Simulation summary

According to r2SCAN, PbSiO4 (space group C2221) has a formation energy of -1.79 eV per atom. At the rVV10 level, ScIn3Se6 (space group R3m) shows a formation energy of -0.74 eV per atom. At the PBEsol level, LaCuGa2Al4 (space group P4/mmm) shows a formation energy of -0.41 eV per atom. At the PBEsol level, Hf2Ti2CN3 (space group Pmmm) shows a formation energy of -1.73 eV per atom.